Formula	Case	Theory	Remark	Result
amorphous SiO2 with a surface concentration of 1.4 free –OH sites/nm²	etch step (*O)Si(OH)3 + H2O(g) + H2O(g) → *OH + H2O(g) + Si(OH)4(g) (H2O breaking the last Si-O back bond, with a second H2O as the proton's relay; once the site has reacted with 2 H2O), initial d(Si-O) = 1.62, 1.62, 1.63, 1.64 Å at the reacting Si, 1.64 Å bond broken, cell area 1.45 nm²	transition-state theory on r²SCAN+rVV10	this method missed its lab check on barriers; a higher saddle may lie on the way; one patch of a glass that a learned potential made; one site of one small amorphous model; the products lie above the transition state; the surface is metastable, as it has a lower form	log₁₀[k(25 °C)/s⁻¹] for reaction from the adsorbed complex -5.1; log₁₀[k(250 °C)/s⁻¹] for reaction from the adsorbed complex 2.1; log₁₀[k(600 °C)/s⁻¹] for reaction from the adsorbed complex 5.9
Si(100)-(2×1), with one H on each dimer atom	reaction Si-H* + PCl3 → Si-PCl2* + HCl (ligand exchange on a hydrogen-ended surface), 1.18 nm² cell	transition-state theory on rev-vdW-DF2//r²SCAN+rVV10	not checked against measurements; a lower path may exist	log10(k_f/s⁻¹) at 300 °C starting from the adsorbed pre-reaction complex -1.0; log10(k_f/s⁻¹) at 400 °C starting from the adsorbed pre-reaction complex 1.1